First-principles data

[r2SCAN] low-density non-crystalline InGaZnO4 (mass density 5.53 g/cm³), Ga atom (bonded to 4 O; 3.94 Å from the defect) at an O vacancy holding one H (charge +1; as H on metal; the missing O was bonded to 2 In and 1 Zn; nearest metals In at 2.1 Å, In at 2.1 Å, Zn at 2.7 Å, Zn at 3.6 Å and Zn at 3.6 Å) (remark: not checked against measurements; a learned potential made the glass; without the cell's charged background, about 0.2 eV higher per unit of positive charge; with the core hole its sign may differ): Ga 1s XPS binding energy shift (initial-state approximation) referenced to the mean of all Ga sites in the defect-free film = 0.26 eV, initial-state chemical shift of the Ga 1s XPS binding energy from the same atom's defect-free value = 0.04 eV